DFT results

We ran DFT (PBEsol) on GaAl5N6 (space group P-6m2) and found that its volume is 10.0 Å³ per atom.
When CdGe<sub>2</sub>O<sub>7</sub>Sn (space group C2, no. 5) is calculated with MACE-MPA-0 (machine-learned potential), the volume is 13.4 Å³ per atom.
We ran DFT (PBE) on K2NiF4-type Ba<sub>2</sub>S<sub>4</sub>Zr and found that its volume is 28.4 Å³ per atom.
We ran rev-vdW-DF2 on GeO (space group Cmc2<sub>1</sub>, no. 36) (at 2 GPa) and found that its volume is 14.1 Å³ per atom.